Simulation summary

- monoclinic Sr5Ti2N6 (space group C2/c): HSE06 calculated E_g 2.59 eV
- Pt5ZnAs (space group P4/mmm): r²SCAN calculated E_g 0.00 eV
- Lu17Al6WO36 (space group P1): HSE06 calculated E_g 2.76 eV
- Cs3As2Br9 (space group P-3m1): HSE06 calculated E_g 2.55 eV
- orthorhombic Ti3SnO8 (space group Cmmm): HSE06 calculated E_g 3.36 eV
- MgSi23 (space group Pm-3n): HSE06 calculated E_g 0.14 eV
- tetragonal CuHg2GaS4 (space group I-42m): HSE06 calculated E_g 1.06 eV
- triclinic Ag18Bi5RhSe18 (space group P1): HSEsol calculated E_g 0.96 eV
- trigonal Ti2WO6 (space group P-31m): r2SCAN+U+rVV10 calculated E_g 0.40 eV
- tetragonal MgHg2Cd2Te5 (space group I-4m2): evGW0 calculated E_g 1.25 eV
- hexagonal rubidium disulfide (space group P-62m): evGW0 calculated E_g 4.44 eV
- monoclinic BiInTe3 (space group P21/m): HSE06 calculated E_g 0.70 eV